{"formula": "Ga2SSe", "case": "2D sheet, bilayer, 0° twist, S atop Ga", "xc": "HSE06@PBE", "remark": "doubtful", "CBM depth below vacuum [eV]": 3.41}
{"formula": "Li4O6SeTe", "sg": "P1, no. 1", "case": "superlattice with a 1 + 1 repeat", "xc": "r²SCAN", "remark": "doubtful: it includes the strain energy of another functional's geometry", "formation energy per atom [eV per atom]": -1.68}
{"formula": "GaInSSe", "case": "2D sheet, parallel-stacked bilayer with Se in the hollow position", "xc": "RPBE+D3", "remark": "doubtful", "CBM depth below vacuum [eV]": 4.98}
{"formula": "HfSSe", "sg": "P3m1, no. 156", "xc": "rev-vdW-DF2", "calculated VBM–CBM gap [eV]": 0.66}